First-principles data

ωB97M-V//PBE0-D3(BJ) gives the gas-phase reaction GaCl2(OtBu) → GaCl(OtBu) + Cl (remark: not checked against measurements) a DH_298 (bond dissociation enthalpy) of 408.8 kJ/mol, a ΔG_rxn at 298 K and 1 bar of 367 kJ/mol, a ΔG_rxn at 500 K and 1 bar of 339 kJ/mol and a ΔG_rxn at 700 K and 1 bar of 310 kJ/mol.
r2SCAN-D4//PBE0-D3(BJ) gives the gas-phase reaction Si(NMe2)3(hmds) → Si(NMe2)3 + hmds (hmds: bis(trimethylsilyl)amido) (remark: not checked against measurements) a DH_298 (bond dissociation enthalpy) of 434.0 kJ/mol.
ωB97M(2)//PBE0-D3(BJ) gives the gas-phase reaction Mo(NMe2)6 → Mo(NMe2)5 + NMe2 (remark: not checked against measurements) a DH_298 (bond dissociation enthalpy) of 208.8 kJ/mol.
r2SCAN-D4//PBE0-D3(BJ) gives the gas-phase reaction GeF → Ge + F a DH_298 (bond dissociation enthalpy) of 512.3 kJ/mol.
ωB97M-V//PBE0-D3(BJ) gives the gas-phase reaction Mg(Me-amd)2 → Mg(Me-amd) + Me-amd (Me-amd: N,N'-dimethylacetamidinato) (remark: not checked against measurements) a DH_298 (bond dissociation enthalpy) of 436.7 kJ/mol, a ΔG_rxn at 298 K and 1 bar of 379 kJ/mol, a ΔG_rxn at 500 K and 1 bar of 337 kJ/mol and a ΔG_rxn at 700 K and 1 bar of 296 kJ/mol.
PBE0-D3(BJ) gives the gas-phase reaction Mo(CO)5(PF3) → Mo(CO)4(PF3) + CO (remark: this method missed its lab check) a DH_298 (bond dissociation enthalpy) of 174.4 kJ/mol and a reaction entropy at 298 K and 1 bar of 142 J/(mol K).
CCSD(T)//PBE0-D3(BJ) predicts that the gas-phase reaction SnMe2(OMe)2 → SnMe2(OMe) + OMe (remark: not checked against measurements) has a DH_298 (bond dissociation enthalpy) of 346.7 kJ/mol.
CCSD(T)//PBE0-D3(BJ) gives the gas-phase reaction Ru(EtCp)Et(CO)2 → Ru(EtCp)Et(CO) + CO a DH_298 (bond dissociation enthalpy) of 139.2 kJ/mol.
CCSD(T)//PBE0-D3(BJ) gives the gas-phase reaction RhCp(CO)(thf) → RhCp(CO) + THF (thf: tetrahydrofuran) (remark: not checked against measurements; a ground state's spin is unsure) a DH_298 (bond dissociation enthalpy) of 104.0 kJ/mol.
PBE0-D3(BJ) predicts that the gas-phase reaction AuMe(NCMe) → AuMe + MeCN (NCMe: acetonitrile) (remark: this method missed its lab check) has a DH_298 (bond dissociation enthalpy) of 110.5 kJ/mol and a reaction entropy at 298 K and 1 bar of 134 J/(mol K).
ωB97M(2)//PBE0-D3(BJ) gives the gas-phase reaction ZrEtCl3 → ZrEtCl2 + Cl (remark: not checked against measurements) a DH_298 (bond dissociation enthalpy) of 493.0 kJ/mol.
ωB97M-V//PBE0-D3(BJ) gives the gas-phase reaction Ti(vinyl)(NMe2)3 → Ti(NMe2)3 + vinyl (remark: not checked against measurements) a DH_298 (bond dissociation enthalpy) of 301.8 kJ/mol, a ΔG_rxn at 298 K and 1 bar of 250 kJ/mol, a ΔG_rxn at 500 K and 1 bar of 215 kJ/mol and a ΔG_rxn at 700 K and 1 bar of 180 kJ/mol.
ωB97M(2)//PBE0-D3(BJ) predicts that the gas-phase reaction AlH3(NHMe2) → AlH3 + HNMe2 (remark: this method missed its lab check) has a DH_298 (bond dissociation enthalpy) of 135.1 kJ/mol.
ωB97M(2)//PBE0-D3(BJ) predicts that the gas-phase reaction SiMe3(NEtMe) → SiMe3 + NEtMe (remark: not checked against measurements) has a DH_298 (bond dissociation enthalpy) of 401.2 kJ/mol.
ωB97M-V//PBE0-D3(BJ) predicts that the gas-phase reaction AsHMe2 → AsMe2 + H has a DH_298 (bond dissociation enthalpy) of 299.7 kJ/mol, a ΔG_rxn at 298 K and 1 bar of 266 kJ/mol, a ΔG_rxn at 500 K and 1 bar of 242 kJ/mol and a ΔG_rxn at 700 K and 1 bar of 218 kJ/mol.
ωB97M(2)//PBE0-D3(BJ) gives the gas-phase reaction NbO(NH2)3 → NbO(NH2)2 + NH2 (remark: not checked against measurements) a DH_298 (bond dissociation enthalpy) of 394.3 kJ/mol.
CCSD(T)//PBE0-D3(BJ) predicts that the gas-phase reaction CoCp(CO)(PF3) → CoCp(PF3) + CO has a DH_298 (bond dissociation enthalpy) of 188.4 kJ/mol.
r2SCAN-D4//PBE0-D3(BJ) gives the gas-phase reaction HfCp2Me2 → HfCp2Me + Me (remark: not checked against measurements) a DH_298 (bond dissociation enthalpy) of 263.0 kJ/mol.
PBE0-D3(BJ) gives the gas-phase reaction Hf(OMe)4(py) → Hf(OMe)4 + pyridine (py: pyridine) (remark: not checked against measurements) a DH_298 (bond dissociation enthalpy) of 61.1 kJ/mol and a reaction entropy at 298 K and 1 bar of 164 J/(mol K).
CCSD(T)//PBE0-D3(BJ) predicts that the gas-phase reaction Hf(NMe2)3 → Hf(NMe2)2 + NMe2 (remark: not checked against measurements) has a DH_298 (bond dissociation enthalpy) of 352.0 kJ/mol.
CCSD(T)//PBE0-D3(BJ) predicts that the gas-phase reaction Zr(NHMe)(OMe)3 → Zr(OMe)3 + NHMe (remark: not checked against measurements) has a DH_298 (bond dissociation enthalpy) of 375.3 kJ/mol.
r2SCAN-D4//PBE0-D3(BJ) gives the gas-phase reaction Cr(CO)5(PH3) → Cr(CO)4(PH3) + CO (remark: this method missed its lab check) a DH_298 (bond dissociation enthalpy) of 190.7 kJ/mol.
PBE0-D3(BJ) gives the gas-phase reaction Ru(vtms)(CO)4 → Ru(CO)4 + SiMe3(vinyl) (vtms: vinyltrimethylsilane) (remark: this method missed its lab check) a DH_298 (bond dissociation enthalpy) of 129.7 kJ/mol and a reaction entropy at 298 K and 1 bar of 197 J/(mol K).
ωB97M(2)//PBE0-D3(BJ) gives the gas-phase reaction ReCp(CO)2(PF3) → ReCp(CO)(PF3) + CO (remark: not checked against measurements) a DH_298 (bond dissociation enthalpy) of 295.0 kJ/mol.